{"formula": "SnO2", "sg": "#136", "case": "rutile-type, pulled along [001] with all other stress components at zero", "xc": "GGA-PBEsol", "remark": "past the first instability in r2SCAN", "true stress in tension at 37.5% strain [GPa]": 32.2}
{"formula": "Pd", "sg": "Fm-3m", "case": "in tension along [111], other stresses relaxed", "xc": "GGA-PBEsol", "remark": "past the first instability in r2SCAN", "true stress in tension at 10% strain [GPa]": 16.8, "true stress in tension at 12.5% strain [GPa]": 19.8, "true stress in tension at 15% strain [GPa]": 22.2, "true stress in tension at 17.5% strain [GPa]": 24.0, "true stress in tension at 20% strain [GPa]": 25.2, "true stress in tension at 22.5% strain [GPa]": 26.0}
{"formula": "FeAl", "sg": "#221", "case": "under uniaxial tension along [100], all other stress components relaxed", "xc": "GGA-PBEsol", "true stress in tension at 1% strain [GPa]": 1.86, "true stress in tension at 2.5% strain [GPa]": 4.47, "true stress in tension at 5% strain [GPa]": 8.30}
{"formula": "ZrC", "sg": "Fm-3m", "case": "in tension along [100], other stresses relaxed", "xc": "GGA-PBEsol", "remark": "past the first instability in r2SCAN", "true stress in tension at 10% strain [GPa]": 27.5, "true stress in tension at 12.5% strain [GPa]": 30.2, "true stress in tension at 15% strain [GPa]": 32.0, "true stress in tension at 17.5% strain [GPa]": 32.9, "true stress in tension at 20% strain [GPa]": 33.3, "true stress in tension at 22.5% strain [GPa]": 33.1}
{"formula": "TiN", "sg": "Fm-3m", "case": "ordered alloy with Si on 1 of 8 N sites, neutral Ti8N7Si cell of symmetry Fm-3m, in tension along [100], other stresses relaxed", "xc": "RPBE", "true stress in tension at 15% strain [GPa]": 24.5, "true stress in tension at 17.5% strain [GPa]": 24.1, "true stress in tension at 20% strain [GPa]": 22.4}
{"formula": "Mo", "sg": "#229", "case": "ordered alloy formed by replacing 1 out of every 16 Mo atoms with Cd, Mo15Cd (Pm-3m), neutral cell, [100] uniaxial tension with lateral and shear stresses relaxed", "xc": "GGA-PBEsol", "true stress in tension at 1% strain [GPa]": 3.06, "true stress in tension at 2.5% strain [GPa]": 7.30, "true stress in tension at 5% strain [GPa]": 13.5, "true stress in tension at 7.5% strain [GPa]": 18.4, "true stress in tension at 10% strain [GPa]": 21.5, "true stress in tension at 11.2% strain [GPa]": 22.1}
{"formula": "InP", "sg": "#216", "case": "ordered alloy formed by replacing 1 out of every 8 P atoms with Si, charge-neutral In8P7Si cell with F-43m symmetry, under [111] uniaxial tensile stress, remaining stresses zero", "xc": "r²SCAN", "true stress in tension at 1% strain [GPa]": 0.82, "true stress in tension at 2.5% strain [GPa]": 2.10, "true stress in tension at 5% strain [GPa]": 4.42, "true stress in tension at 7.5% strain [GPa]": 6.75, "true stress in tension at 10% strain [GPa]": 8.93, "true stress in tension at 12.5% strain [GPa]": 10.7}
{"formula": "Ru", "sg": "Fm-3m", "case": "in tension along [110], other stresses relaxed", "xc": "r²SCAN", "true stress in tension at 1% strain [GPa]": 4.88, "true stress in tension at 2.5% strain [GPa]": 11.4}
{"formula": "W", "sg": "Im-3m", "case": "ordered alloy with Pt on 1 of 16 W sites, neutral W15Pt cell of symmetry Pm-3m, in tension along [100], other stresses relaxed", "xc": "GGA-PBEsol", "true stress in tension at 1% strain [GPa]": 3.33, "true stress in tension at 2.5% strain [GPa]": 7.83, "true stress in tension at 5% strain [GPa]": 13.9, "true stress in tension at 7.5% strain [GPa]": 18.3, "true stress in tension at 10% strain [GPa]": 20.4, "true stress in tension at 12.5% strain [GPa]": 20.6}
{"formula": "NbAl3", "sg": "I4/mmm", "case": "D022 structure, in tension along [101], other stresses relaxed", "xc": "GGA-PBEsol", "true stress in tension at 1% strain [GPa]": 2.52, "true stress in tension at 2.5% strain [GPa]": 5.99, "true stress in tension at 5% strain [GPa]": 10.9, "true stress in tension at 7.5% strain [GPa]": 14.9, "true stress in tension at 10% strain [GPa]": 17.9, "true stress in tension at 12.5% strain [GPa]": 19.8}
{"formula": "ZrO2", "sg": "#137", "case": "tetragonal phase, tensile loading in the [100] direction, all other stress components relaxed", "xc": "r²SCAN", "remark": "past the first instability in r2SCAN", "true stress in tension at 2.5% strain [GPa]": 5.59, "true stress in tension at 5% strain [GPa]": 10.4, "true stress in tension at 7.5% strain [GPa]": 14.5, "true stress in tension at 10% strain [GPa]": 17.9, "true stress in tension at 12.5% strain [GPa]": 20.1, "true stress in tension at 15% strain [GPa]": 21.3}
{"formula": "TiAl", "sg": "#123", "case": "L1_0 phase at a negative pressure of −2 GPa held constant, pulled along [001], all other stresses relaxed, stress and strain referred to the dilated cell", "xc": "GGA-PBEsol", "remark": "past the first instability in r2SCAN", "true stress in tension at 5% strain [GPa]": 5.71, "true stress in tension at 7.5% strain [GPa]": 8.41, "true stress in tension at 10% strain [GPa]": 11.0, "true stress in tension at 12.5% strain [GPa]": 13.8, "true stress in tension at 15% strain [GPa]": 16.5, "true stress in tension at 17.5% strain [GPa]": 19.1}
{"formula": "ZnS", "sg": "#186", "case": "wurtzite, uniaxial tension along [0001], all other stress components relaxed", "xc": "RPBE", "true stress in tension at 1% strain [GPa]": 1.10, "true stress in tension at 2.5% strain [GPa]": 2.66, "true stress in tension at 5% strain [GPa]": 5.10, "true stress in tension at 7.5% strain [GPa]": 7.12, "true stress in tension at 8.8% strain [GPa]": 7.88, "true stress in tension at 10% strain [GPa]": 8.45}
{"formula": "CoAl", "sg": "#221", "case": "strained along the (100) plane normal, no lateral cell relaxation", "xc": "RPBE", "remark": "past the first instability in r2SCAN", "true stress in tension at 48% strain [GPa]": 33.9, "true stress in tension at 51% strain [GPa]": 34.2, "true stress in tension at 54% strain [GPa]": 34.4, "true stress in tension at 57% strain [GPa]": 34.4, "true stress in tension at 60% strain [GPa]": 34.2, "true stress in tension at 63% strain [GPa]": 33.9}
{"formula": "NiAl", "sg": "#221", "case": "strained along the (110) plane normal, no lateral cell relaxation", "xc": "RPBE", "remark": "past the first instability in r2SCAN", "true stress in tension at 12% strain [GPa]": 20.7, "true stress in tension at 15% strain [GPa]": 22.8, "true stress in tension at 18% strain [GPa]": 24.0, "true stress in tension at 21% strain [GPa]": 24.3, "true stress in tension at 24% strain [GPa]": 23.8}
{"formula": "SrF2", "sg": "#225", "case": "fluorite structure, uniaxial tension along [100], all other stress components relaxed", "xc": "r²SCAN", "remark": "past the first instability in r2SCAN", "true stress in tension at 17.5% strain [GPa]": 17.5, "true stress in tension at 20% strain [GPa]": 19.9, "true stress in tension at 22.5% strain [GPa]": 22.2, "true stress in tension at 25% strain [GPa]": 24.4, "true stress in tension at 27.5% strain [GPa]": 26.4, "true stress in tension at 30% strain [GPa]": 28.2}
{"formula": "Cu", "sg": "#225", "case": "ordered alloy formed by replacing 1 out of every 16 Cu atoms with Ti, Cu15Ti (neutral, Im-3m), loaded in tension along [110] with the transverse and shear stresses relaxed", "xc": "r²SCAN", "true stress in tension at 1% strain [GPa]": 1.24, "true stress in tension at 2.5% strain [GPa]": 2.75, "true stress in tension at 5% strain [GPa]": 4.25, "true stress in tension at 6.2% strain [GPa]": 4.46, "true stress in tension at 7.5% strain [GPa]": 4.37, "true stress in tension at 10% strain [GPa]": 2.87}
{"formula": "Fe", "sg": "#229", "case": "under uniaxial tension along [110], all other stress components relaxed", "xc": "RPBE", "remark": "functionals differ widely for this metal", "true stress in tension at 1% strain [GPa]": 1.94, "true stress in tension at 2.5% strain [GPa]": 4.50, "true stress in tension at 5% strain [GPa]": 8.79, "true stress in tension at 7.5% strain [GPa]": 12.5, "true stress in tension at 10% strain [GPa]": 15.5, "true stress in tension at 12.5% strain [GPa]": 18.1}
{"formula": "ZrSi2", "sg": "#63", "case": "C49 phase (c < a < b setting), uniaxial tension along [010], lateral stresses relaxed", "xc": "r²SCAN", "true stress in tension at 15% strain [GPa]": 17.5, "true stress in tension at 17.5% strain [GPa]": 18.7, "true stress in tension at 20% strain [GPa]": 19.0, "true stress in tension at 22.5% strain [GPa]": 18.4}
{"formula": "Ge", "sg": "#227", "case": "ordered alloy formed by replacing 1 out of every 16 Ge atoms with Be, charge-neutral Ge15Be cell with R3m symmetry, under [111] uniaxial tensile stress, remaining stresses zero", "xc": "GGA-PBEsol", "true stress in tension at 15% strain [GPa]": 13.0, "true stress in tension at 17.5% strain [GPa]": 14.2, "true stress in tension at 20% strain [GPa]": 14.9, "true stress in tension at 21.1% strain [GPa]": 14.9, "true stress in tension at 22.5% strain [GPa]": 14.8, "true stress in tension at 25% strain [GPa]": 14.4}
{"formula": "ZnO", "sg": "#186", "case": "hexagonal wurtzite, hydrostatic pressure held at 4 GPa, stretched along [0001], other stresses kept at their hydrostatic values, stress and strain zeroed after pressurization", "xc": "r²SCAN", "true stress in tension at 1% strain [GPa]": 1.43, "true stress in tension at 2.5% strain [GPa]": 3.77, "true stress in tension at 5% strain [GPa]": 8.03, "true stress in tension at 7.5% strain [GPa]": 12.9, "true stress in tension at 10% strain [GPa]": 18.4, "true stress in tension at 12.5% strain [GPa]": 23.7}
{"formula": "Co", "sg": "#194", "case": "tensile axis [0001], superimposed isotropic tension held at 2 GPa, remaining stresses relaxed, with the hydrostatically expanded crystal as the stress and strain reference", "xc": "GGA-PBEsol", "remark": "past the first instability in PBEsol", "true stress in tension at 27.5% strain [GPa]": 38.7, "true stress in tension at 30% strain [GPa]": 38.4, "true stress in tension at 32.5% strain [GPa]": 37.9}
{"formula": "BN", "sg": "P63mc", "case": "wurtzite structure, in tension along [10-10], other stresses relaxed", "xc": "RPBE", "true stress in tension at 1% strain [GPa]": 8.54, "true stress in tension at 2.5% strain [GPa]": 20.6, "true stress in tension at 5% strain [GPa]": 38.1, "true stress in tension at 7.5% strain [GPa]": 52.2, "true stress in tension at 8.8% strain [GPa]": 57.1, "true stress in tension at 10% strain [GPa]": 61.3}
{"formula": "RuSi", "sg": "#221", "case": "tensile axis [100], superimposed isotropic tension held at 2 GPa, remaining stresses relaxed, with the hydrostatically expanded crystal as the stress and strain reference", "xc": "GGA-PBEsol", "remark": "past the first instability in r2SCAN", "true stress in tension at 8.8% strain [GPa]": 27.0, "true stress in tension at 10% strain [GPa]": 27.1, "true stress in tension at 12.5% strain [GPa]": 26.4}
{"formula": "Pt", "sg": "Fm-3m", "case": "in tension along [111], other stresses relaxed", "xc": "RPBE", "remark": "sensitive to the electronic smearing", "true stress in tension at 1% strain [GPa]": 1.41, "true stress in tension at 2.5% strain [GPa]": 3.52}
{"formula": "WC", "sg": "P-6m2", "case": "WC-type structure, under a constant hydrostatic pressure of 4 GPa, in tension along [2-1-10], other stresses relaxed, stress and strain counted from the hydrostatic state", "xc": "r²SCAN", "true stress in tension at 1% strain [GPa]": 6.32, "true stress in tension at 2.5% strain [GPa]": 15.2, "true stress in tension at 5% strain [GPa]": 27.9, "true stress in tension at 7.5% strain [GPa]": 39.0, "true stress in tension at 10% strain [GPa]": 48.4, "true stress in tension at 12.5% strain [GPa]": 55.5}
{"formula": "CdSe", "sg": "F-43m", "case": "in tension along [100], other stresses relaxed", "xc": "GGA-PBEsol", "true stress in tension at 1% strain [GPa]": 0.26, "true stress in tension at 2.5% strain [GPa]": 0.67, "true stress in tension at 5% strain [GPa]": 1.44, "true stress in tension at 7.5% strain [GPa]": 2.32, "true stress in tension at 10% strain [GPa]": 3.29, "true stress in tension at 12.5% strain [GPa]": 4.35}
{"formula": "Al3Sc", "sg": "#221", "case": "L12 structure, tension along [111] at a constant pressure of 8 GPa, other stresses relaxed, stress and strain taken relative to the hydrostatic state", "xc": "RPBE", "true stress in tension at 1% strain [GPa]": 2.17, "true stress in tension at 2.5% strain [GPa]": 5.13, "true stress in tension at 5% strain [GPa]": 9.35, "true stress in tension at 7.5% strain [GPa]": 12.8, "true stress in tension at 10% strain [GPa]": 15.7, "true stress in tension at 12.5% strain [GPa]": 18.1}
{"formula": "Y2O3", "sg": "#206", "case": "bixbyite, tensile strain along [100] with the remaining stresses zero", "xc": "GGA-PBEsol", "true stress in tension at 15% strain [GPa]": 27.1, "true stress in tension at 17.5% strain [GPa]": 31.8}
{"formula": "BAs", "sg": "#216", "case": "strained along the (110) plane normal, no lateral cell relaxation", "xc": "GGA-PBEsol", "true stress in tension at 18% strain [GPa]": 31.9, "true stress in tension at 21% strain [GPa]": 33.4, "true stress in tension at 24% strain [GPa]": 34.0, "true stress in tension at 27% strain [GPa]": 33.9, "true stress in tension at 30% strain [GPa]": 33.0}
{"formula": "HfB2", "sg": "P6/mmm", "case": "AlB2-type structure, in tension along [0001], other stresses relaxed", "xc": "GGA-PBEsol", "true stress in tension at 30% strain [GPa]": 60.0, "true stress in tension at 32.5% strain [GPa]": 60.4, "true stress in tension at 35% strain [GPa]": 60.1, "true stress in tension at 37.5% strain [GPa]": 59.4, "true stress in tension at 40% strain [GPa]": 58.4}